BeZnS2 (Pna2_1) by GGA-PBEsol -> compression modulus 87 GPa
RuNi2Cu (R3m) by PET-OMat-S (machine-learned potential) -> compression modulus 202 GPa
TiNb2CN2 (I4/mmm) by MACE-MPA-0 (machine-learned potential) -> compression modulus 285 GPa
MgCd3SSe3 (Pm) by GGA-PBEsol -> compression modulus 53 GPa
Co2ZrGe2 (I4/mmm) by MACE-MPA-0 (machine-learned potential) -> compression modulus 177 GPa
Cu3Sc2AlSiSe8 (P-4) by PET-OMat-S (machine-learned potential) -> compression modulus 46 GPa
PbFCl-type BaHCl by r²SCAN -> compression modulus 36 GPa
YAuSi (P-62m) by PET-OMat-S (machine-learned potential) -> compression modulus 97 GPa
YWN2 (Pnma) by GGA-PBEsol -> compression modulus 255 GPa
SrPtH4 (Immm) by GGA-PBEsol -> compression modulus 44 GPa
Sc3In2AlN6 (P2/m) by MACE-MPA-0 (machine-learned potential) -> compression modulus 193 GPa
CoIn4 (Pm-3m) by GGA-PBEsol -> compression modulus 65 GPa
TaNb6Co6 (R-3m) by r²SCAN -> compression modulus 227 GPa
Rh3BSn (I4/mcm) by PET-OMAD-S (machine-learned potential) -> compression modulus 210 GPa
SrScSn (P4/nmm) by PET-OMAD-S (machine-learned potential) -> compression modulus 41 GPa
SrB2C2 (I4/mcm) by PET-OMat-S (machine-learned potential) -> compression modulus 123 GPa
AuSbTe (C2/m) by PET-OMat-S (machine-learned potential) -> compression modulus 22 GPa
KInSbH (R3m) by PET-OMat-S+D3(BJ) (machine-learned potential) -> compression modulus 23 GPa
Ag5Cu3 (R-3m) by PET-OMat-S (machine-learned potential) -> compression modulus 105 GPa
LaRh4In6 (I-42m) by GGA-PBEsol -> compression modulus 108 GPa
Sc2ZrO (Cmmm) by r²SCAN -> compression modulus 101 GPa
Y3GeC (Cmcm) by PET-MAD-S 1.6 (machine-learned potential) -> compression modulus 70 GPa
Au6Cu5 (Immm) by MACE-MPA-0 (machine-learned potential) -> compression modulus 118 GPa
Au4Cu2Li2Zn (C2/m) by r²SCAN -> compression modulus 104 GPa